Calculated properties

PBEsol gives Y2W2O9 [P-1] a theoretical density of 7.257 g/cm^3, an average nearest-neighbor distance of 1.915 angstrom, a lattice constant a of 6.624 angstrom, a cell length b of 6.969 angstrom, a cell length c of 7.293 angstrom and an average nearest-neighbor distance at the 9-coordinate Y site of 2.418 angstrom.